Calculated properties

formula  symmetry  system  functional  remark  result
Mg4PtPdGe2  -  (11-20) film, thickness t ≈ 9 Å  MGGAC  -  electronic density of states near the Fermi level (within about 0.2 eV) 0.200 states/eV per atom
LaPtGe2  P21/m, monoclinic  -  r²SCAN  -  atomic volume 21.1 Å³/atom
RbCuC2  P42/mmc, tetragonal  neutral carbon vacancy (V(C)), 32 atoms per supercell, pure elements as reference  AM05  doubtful: it includes the strain energy of another functional's geometry  E_form 3.59 eV
Ag7CuAu  Cm  -  r2SCAN+SOC  -  electronic density of states near the Fermi level (within about 0.4 eV) 0.255 states/eV per atom; enthalpy of mixing ΔH_mix from the C2/m end members Ag7Cu2 and Ag7Au2 -0.855 meV per atom
RbNaCdO2  C2/c, monoclinic  -  DFT-LDA  doubtful: it includes the strain energy of another functional's geometry  enthalpy of formation -1.31 eV per atom
Ca3Au4Ge2(110) surface  C2/m, monoclinic  slab thickness = 8.2 Å  WC  -  E_vac − EF 3.44 eV
NdIrInAl2Ga2  P-4m2, tetragonal  -  GGA-PBEsol  -  electronic density of states near the Fermi level (within about 0.4 eV) 0.995 states/eV per atom; spin polarisation near the Fermi level 69.16 %; largest local magnetic moment (spin contribution) 2.999 μB; enthalpy of mixing ΔH_mix from the P4/mmm end members NdIrInGa4 and NdIrInAl4 0.033 meV per atom
ordered W0.4Mo0.6S2  Cm, monoclinic  sheet, 1L  r2SCAN+D3(BJ)  -  ionization potential 6.05 eV
NiCuAl3  R3m, rhombohedral  -  EAM (force field)  doubtful: it relaxed to a cell whose proportions differ from the given one's by over 8%; without LO-TO splitting  ω_max(Γ) 290 cm^-1
RaZnPF(101) surface  P4/nmm, tetragonal  slab thickness = 7.6 Å  r²SCAN  -  electron affinity (EA) 2.66 eV
TiWSi  Pnma  neutral Si-on-W antisite, 24-atom cell, from the pure elements  HSE  doubtful: it includes the strain energy of another functional's geometry  E_form 1.36 eV
Y2NiAl8  P4/mmm, tetragonal  neutral aluminum-on-yttrium antisite (Al(Y)), 33 atoms per supercell, pure elements as reference  GGA-PBEsol  -  E_form 2.63 eV